First-principles data

| Compound | Space group | Case | Functional | Mean distance to the nearest neighbour [Å] | Distance between the film's outermost nuclei [Å] | Shortest distance between two atoms [Å] |
|---|---|---|---|---|---|---|
| MoAl2 | Cmmm | (010) slab, 18.2 Å slab | GGA-PBE | 2.636 | 16.57 | 2.542 |